First-principles data

- β-Si3N4(0001) with 6.0 NH2 and 6.0 NH per nm², reaction N-H* + SiMe3(NHSiMe3) → N-SiMe3* + SiMe3(NH2) (first ligand exchange), 1.50 nm² cell: r2SCAN+rVV10 (remark: this method missed its lab check on barriers) transition-state energy relative to the adsorbed state 2.10 eV, transition-state energy relative to the separated reactants 1.46 eV, reverse activation energy from the adsorbed products 2.14 eV, overall activation energy, largest rise from any state to a later one, with desorption included 2.10 eV
- low-density non-crystalline InGaZnO4 (mass density 5.53 g/cm³), O atom (bonded to 2 Ga and 1 Zn; 3.22 Å from the defect) at interstitial H (charge -1; as H on metal; nearest metals In at 1.8 Å, In at 2.3 Å, Ga at 3.2 Å, Zn at 3.5 Å and Ga at 3.5 Å): LAK on r2SCAN geometries (remark: such values missed their lab check; a learned potential made the glass; usually not the lowest form at this charge) ¹⁷O quadrupole coupling C_Q (eQV_zz/h) 4.89 MHz
- α-quartz silicon(IV) oxide (P3221), point defect Ag_Si, charge 0, spin 1/2, about C2 symmetry, nucleus: Si with 4 O at 1.61 to 1.62 Å, 4.13 Å from the atom with the most spin, mean of 2 alike: HSE06 hybrid DFT (remark: HSE06, which gave the structure, may spread the hole too far; the isotropic part lacks core polarization) ²⁹Si A-tensor principal component of least magnitude -0.92 MHz, median-magnitude eigenvalue of A(²⁹Si) -0.94 MHz, ²⁹Si principal hyperfine coupling constant of largest magnitude -2.15 MHz
- third transition state in the aqueous cleavage of the Si-C bond of Si(OH)3-C(SiH3)3 (a cluster model of SiC or SiCO) by HF2⁻, 3 further explicit waters, etchant at 1 mol/L, associative path; at this point: 3 H transfers: B3LYP-D4/C-PCM Si(central)–C(leaving) bond length 4.921 angstrom, modulus of the imaginary frequency ω_i 928 cm^-1
- isolated neutral C–Cd diatomic system, head-on impact, CM-frame energies, lowest electronic state obtained: scalar-relativistic ωB97M-V (remark: not checked against measurements) minimum internuclear distance at a collision energy of 1 eV 1.697 angstrom, minimum internuclear distance at a collision energy of 3 eV 1.562 angstrom, minimum internuclear distance at a collision energy of 10 eV 1.337 angstrom, minimum internuclear distance at a collision energy of 30 eV 1.092 angstrom, minimum internuclear distance at a collision energy of 100 eV 0.831 angstrom, minimum internuclear distance at a collision energy of 300 eV 0.626 angstrom
- amorphous InZnO_x (In/Zn = 1/2), O atom (bonded to 2 In and 2 Zn; 2.72 Å from the defect) at an O vacancy holding one H (charge +1; as H on metal; the missing O was bonded to 2 In and 2 Zn; nearest metals Zn at 1.9 Å, In at 2.1 Å, In at 2.3 Å, Zn at 2.9 Å and Zn at 3.5 Å): r2SCAN meta-GGA (remark: not checked against measurements; a learned potential made the glass; without the cell's charged background, about 0.2 eV higher per unit of positive charge; with the core hole its sign may differ) O 1s binding energy shift without final-state effects, relative to the O average in the defect-free film 0.14 eV, defect-induced initial-state shift in the O 1s binding energy of the same atom 0.20 eV
- gaseous 1,4-C6H4(NH2)2, name: 1,4-diaminobenzene: ωB97X-D3(BJ) zero-point energy 3.670 eV
- product complex for the gas-phase ligand-exchange reaction VCl4 + Al(CH3)3 → V(CH3)Cl3 + Al(CH3)2Cl, S = 1/2: ωB97M-V//ωB97X-D3(BJ) (remark: not checked against measurements) 298 K enthalpy referenced to the isolated reactants -122.9 kJ mol⁻¹
- thermal ALD of Ni2Si on Ni-terminated δ-Ni2Si(100) (axes b < a < c) from Ni(dmap)2, then Si2H6, doses: 10 Pa for 2 s then 100 Pa for 10 s, with 5 s purges, dmap: 1-dimethylamino-2-propoxide: a mean-field microkinetic model on optB88-vdW//rev-vdW-DF2 (worse than guessing on published processes) (remark: this model missed its lab check; growth from the precursor alone may be false; the model has no sink for the precursor's carbon, so any that stays limits growth; saturation is unsure, as dense layers rebuild the surface; self-limited growth, off the film's composition, with solid C favoured) net GPC (Ni, 400 °C) 2.4 atoms/nm², net GPC (Si, 400 °C) 4.7 atoms/nm²
- La:Hf0.5Zr0.5O2 in the antipolar Pbca phase, 6.25 cation% La, with compensating V_O on 1.56% of O sites, zero stress, one Hf15Zr15La2O63 special quasirandom structure (SQS): r2SCAN+rVV10 cell volume normalised by the number of cation sites 33.93 Å³
- m-hafnium(IV) oxide, point defect As_O, O site type: 3 × Hf at mean 2.08 Å, spin polarization 1 μB at q = 0 and 0 μB at q = -1: HSE06 + one-dimensional multiphonon theory (remark: one charge is never the lowest (negative U); such values missed their lab check badly, and real capture can be far faster) direct MPE electron capture cross section at 300 K (initial charge 0) 1.6e-19 cm², direct MPE electron capture cross section at 150 K (initial charge 0) 3.2e-20 cm², direct MPE electron capture cross section at 450 K (initial charge 0) 8.1e-19 cm², electron capture coefficient C_n at 300 K by direct multiphonon capture, initial charge state 0 1.5e-12 cm³/s, activation energy of the electron capture cross-section near 300 K, charge state 0 0.09 eV
- the gas-phase reaction Co(iPr-amd)2 → Co(iPr-amd)(CH3) + CH3CH(CH3)NC(CH3)NCHCH3, iPr-amd: N,N'-diisopropylacetamidinate: ωB97M(2)//PBE0-D3(BJ) (remark: the same calculation in ωB97M-V missed its lab check on main-group barriers; the saddle lies below the separated products) enthalpy of activation at 298 K for a single step 212.6 kJ mol⁻¹
- CHNH2* → CNH2* + H* on the Ni/Si-terminated NiSi(010) surface (lattice parameters b < a < c): harmonic transition-state theory on optB88-vdW//rev-vdW-DF2 (remark: the same calculation in rev-vdW-DF2 missed its lab check on barriers) log10 of the rate constant of the forward reaction in s⁻¹ at 200 °C 2.9, log10 of the rate constant of the forward reaction in s⁻¹ at 300 °C 4.9, log10 of the rate constant of the forward reaction in s⁻¹ at 400 °C 6.3, 300 °C reverse rate constant per site at unit coverages, log10(k/s⁻¹) 6.2
- isolated neutral Cu–Sr diatomic system, lowest state found, referenced to the free atoms: scalar-relativistic MP2 (remark: not checked against measurements; less sure, as one determinant describes the pair poorly) E_int at R = 1.1 Å 72.74 eV, E_int at R = 1.2 Å 46.57 eV, E_int at R = 1.3 Å 29.81 eV, E_int at R = 1.4 Å 19.08 eV
- bare RuAl(110), O atom (bonded to O, and to Ru of the surface; one of 2 alike) of intact adsorbed O2, coverage 1.00 per nm²: PBEsol ΔSCF on r2SCAN+rVV10 geometries (remark: its lab check passed, but had no case like this; at best metastable, as a reacted form is lower) binding energy of the O 1s photoemission line (zero at the Fermi level, calibrated using one measured line) 531.15 eV
- clean InN (10-10), reaction Al(CH3)3(g) → Al(CH3)2* + CH3* (dissociative adsorption; Al(CH3)2 goes to the N atom and CH3 to the In atom) at two bonded surface atoms (bare In and bare N), 1.61 nm² supercell: rev-vdW-DF2//r2SCAN+rVV10 (remark: not checked against measurements) adsorption energy prior to reaction, negative for binding -2.05 eV, E(product) − E(separated reactants) -2.60 eV
- gas-phase reaction CoCp(CO)2 + HF → CoF(CO)2 + CpH: ωB97M(2)//PBE0-D3(BJ) (remark: not checked against measurements; the saddle lies below the separated products; far from the other functionals; the products need a change of spin; the barrier from the reactants' complex may be much higher) H_TS − ΣH(separated reactants) at 298 K, one step 199.1 kJ mol⁻¹
- single Ni adatom on Si(100)-(2×1):Cl (1 Cl per Si dimer atom): transition-state theory on rev-vdW-DF2 with r2SCAN+rVV10's prefactor (remark: the same calculation in r2SCAN+rVV10 missed its lab check on barriers; it lies within the top layers, so is no ordinary adatom) hopping rate per path in the second easiest direction at 25 °C 3.7e-07 s⁻¹, hopping rate per path in the second easiest direction at 100 °C 0.0027 s⁻¹, hopping rate per path in the second easiest direction at 250 °C 67 s⁻¹, hopping rate per path in the second easiest direction at 400 °C 18000 s⁻¹
- cubic osmium monosilicide (Pm-3m), Os_Si-V_Si pair: r2SCAN meta-GGA (remark: not checked against measurements; uses lower magnetic states in which it wasn't relaxed) E_b (Si vacancy and Os on Si's site, positive means attraction) 0.42 eV
- polar orthorhombic (Pca21) Hf0.5Zr0.5O2 with Sc on 12.5% of the cation sites and compensating vacancies on 3.12% of the O sites, (111) film, ε_xx = ε_yy = -2%, single SQS cell (Hf14Zr14Sc4O62): r2SCAN+rVV10 (remark: not checked against measurements; the polar phase is strongly distorted) average low-frequency dielectric constant at constant strain 31.0, out-of-plane static relative permittivity of the film, strain-clamped 32.1, average ion-clamped dielectric constant ε_∞ 4.82, static dielectric constant along the long a axis at fixed strain 21.2, ε_b at fixed strain (static) 25.9, ε_cc(0) at fixed strain, c being the polar axis 45.8
- gaseous CoF2(OH), name: difluoro(hydroxo)cobalt: ωB97M-V//ωB97X-D3(BJ) Co 3d character of the vertically ionized orbital 86 %, Co 4s character of the vertically ionized orbital 8 %, F 2p character of the vertically ionized orbital 5 %, hole-orbital RMS radius (vertical ionisation) 0.8 angstrom
- bare Cu(111), tetrakis(dimethylamido)hafnium adsorbed on a full inhibitor layer of 3-hexyne (bound by hexyne → C6H9* + ½ H2; 2.7 per nm²), less one molecule per cell,, 1.48 nm² cell: transition-state theory on r2SCAN+rVV10 (remark: not checked against measurements; with estimated vibrations) Arrhenius desorption activation energy of the intact molecule at 250 °C 0.81 eV, log10 of the pre-exponential for desorption of the adsorbed molecule without reaction, in s⁻¹, at 250 °C 19.1, log10 of the molecular desorption rate constant in s⁻¹ at 150 °C 9.4, log10 of the molecular desorption rate constant in s⁻¹ at 250 °C 11.3, log10 of the molecular desorption rate constant in s⁻¹ at 350 °C 12.5
- rocksalt-structured GaN with substitutional Sc at a cation fraction of 41.7%, zero stress, one Ga28Sc20N48 special quasirandom structure (SQS): r2SCAN meta-GGA (remark: the same calculation in r2SCAN+rVV10 missed its lab check) ΔE vs. wurtzite (B4) 265.3 meV per formula unit
- w-aluminium nitride, point defect Cl_N, charge state 0: r2SCAN meta-GGA (remark: such values missed their lab check, which had only other elements) initial-state Al 2p core-level binding energy shift relative to the pristine crystal for an atom 2.1 Å from the defect center 0.31 eV, initial-state Al 2p core-level binding energy shift relative to the pristine crystal for an atom 2.3 Å from the defect center 0.38 eV, Al 2p binding-energy shift from the defect-free crystal in the initial-state approximation (average of 2 atoms 2.4 Å from the defect center) 0.37 eV, Al 2p binding-energy shift from the defect-free crystal in the initial-state approximation (average of 2 atoms 3.3 Å from the defect center) 0.08 eV